According to PBEsol ΔSCF on r2SCAN+rVV10 geometries, a C atom (bonded to 3 H and C; 1.9 Å above the adsorbate-free surface's top heavy atom) of intact adsorbed ZnEt2 on fluorinated m-HfO2(-111) slab with 18.3 F atoms per nm² of surface (coverage 0.76 per nm²) (remark: not checked against measurements; the surface is metastable, as it has a lower form; a bond of the surface opens) has a ΔE_B(C 1s) versus C bonded to 3 H and C in ZnEt2 vapour of -0.56 eV.
At the r2SCAN ΔSCF on r2SCAN+rVV10 geometries level, a C atom (in C12H15HfO; bonded to H, 2 C and Hf; one of 8 alike) of the adsorbed product of the step O-Hf(MeCp)2(OMe)* + H2O + H2O → O-Hf(MeCp)2(OH)* + MeOH + H2O (earlier: Hf(MeCp)2Me(OMe) binds at O-H and loses Me as CH4) on (101) surface of α-cristobalite SiO2 with a single-silanol density of 4.9 nm⁻² (coverage 0.61 per nm²) (remark: not checked against measurements; the product may have lower forms) shows a core-level C 1s binding-energy shift (relative to C bonded to H, 2 C and Hf in gaseous Hf(MeCp)2Me(OMe), a mean over 4 such atoms) of 0.47 eV, an initial-state part of the C 1s shift (relative to C bonded to H, 2 C and Hf in gaseous Hf(MeCp)2Me(OMe), a mean over 4 such atoms) of 0.98 eV and a final-state (screening) part of the C 1s shift (relative to C bonded to H, 2 C and Hf in gaseous Hf(MeCp)2Me(OMe), a mean over 4 such atoms) of -0.51 eV.